Simulation summary

Experimentally, Ti5Si3 (P63/mcm) has a formation enthalpy of -138 kcal/mol (298 K).
Task: estimate the DFT (r2SCAN) result for hexagonal pentatitanium trisilicide.
Answer: E_form -0.80 eV/atom

Task: estimate the DFT (r2SCAN) result for TaMn3 [P3m1].
Answer: E_form -0.04 eV/atom

Q: What does r2SCAN+rVV10 give for SeS7 [C2/c]?
A: The E_form is 0.01 eV/atom.

Q: What does DFT (r2SCAN) give for CoGaGe [Pnma]?
A: The E_form is -0.07 eV/atom.

Q: What does DFT (r2SCAN) give for Ca2As2O7 [C2]?
A: The E_form is -2.27 eV/atom.

Task: estimate the r2SCAN+U result for Gd2CuO4 [I4/mmm].
Answer: E_form -2.95 eV/atom

Q: What does DFT (r2SCAN) give for Zr2Ti2C3 [C2/m]?
A: The E_form is -0.93 eV/atom.

Q: What does r2SCAN+rVV10 give for NiAgBi2 [P-3m1]?
A: The E_form is 0.04 eV/atom.

Task: estimate the DFT (r2SCAN) result for Sr2Rh4PtB4 [Fmmm].
Answer: E_form -0.67 eV/atom

Task: estimate the DFT (r2SCAN) result for CaZnF4 [Cmc21].
Answer: E_form -3.35 eV/atom

Task: estimate the DFT (r2SCAN) result for Co3Al2Ge2 [Immm].
Answer: E_form -0.25 eV/atom

Task: estimate the DFT (r2SCAN) result for Th8C7 [Fm-3m].
Answer: E_form -0.39 eV/atom